Al at the Σ5 (210)[001] symmetric tilt grain boundary in fcc Cu, substitutional (Cu replaced), solute loading 3.5 atoms per nm² by LAK + Landauer transport (remark: the same calculation in r2SCAN missed its lab check on pure metals' clean boundaries; may not be converged) -> segregation-induced change in GB specific resistance 0.029 fΩ m², resistance–area product (RA) 0.174 fΩ m², mean electron reflectivity 16.7 %, Landauer conductance per unit area 0.9610 ×10¹⁵ S/m²
PtAl2 (Fm-3m), F migration by the interstitial mechanism by r²SCAN+rVV10 + harmonic transition-state theory on rescaled r²SCAN geometries and vibrations (remark: not checked against measurements; a lower, broken-up form of the interstitial isn't counted; one hop wasn't confirmed by a DFT saddle, so a barrier may be higher; in at least one functional the barrier is too small to resolve) -> log₁₀[D(100 °C)/(m² s⁻¹)] -10.3, log₁₀[D(400 °C)/(m² s⁻¹)] -9.0, log₁₀[D(800 °C)/(m² s⁻¹)] -8.4, Arrhenius activation energy Ea of diffusion at 400 °C 0.22 eV, common logarithm of the diffusion frequency factor D₀ in m²/s at 400 °C -7.3